Compound & Symmetry & System & Theory & Remark & Theoretical band gap [eV] & measured \\
\hline
CuEuSBr & P4/nmm & - & DFT-r2SCAN & - & 0.00 & - \\
C7H3F2N & P21/m & - & HSE06+D3(BJ) & - & 4.39 & - \\
Sr3AsClBr2 & P4/mmm & +1% biaxial strain in the (001) plane & DFT-HSE06 & - & 2.35 & - \\
Sn6Ge5Pb & P3m1 & - & MS0 & - & 0.00 & - \\
δ-Pd2Al3 & P-3m1 & - & WC & - & 0.00 & - \\
Al5CoRu5Nb & I-4m2 & under an applied pressure of 6 GPa & DFT-HSE06 & - & 0.00 & - \\
AgFeBr2I2 & C2 & - & r2SCAN+rVV10 & - & 1.33 & - \\
AlAuS2 & R3m & - & r2SCAN50 & - & 4.81 & - \\
Be2Zn3SSe4 & R3m & - & DFT-HSE06 & - & 3.12 & - \\
Ni2LaS4 & I41/a & FM ordering & optB88-vdW & - & 0.00 & - \\
hexagonal zinc metatitanate & - & - & PBEsol+DMFT & - & 4.12 & band gap = 3.1 eV \\
ZnAuLaSb2 & P3m1 & constrained to the LaAuZnAs2 lattice & DFT-HSE06 & - & 0.00 & - \\
C2H2N2O & Pnma & at 2 GPa & rVV10 & doubtful: it relaxed to a cell whose proportions differ from the given one's by over 8% & 3.52 & - \\
In2AgMnTe4 & I-42m & (001) biaxial strain, ε = -3% & DFT-HSE06 & - & 0.00 & - \\
HgCd3S3Te & P3m1 & - & DFT-HSE06 & - & 0.27 & - \\
RhNiKCl6 & P312 & - & N12-SX & - & 3.70 & - \\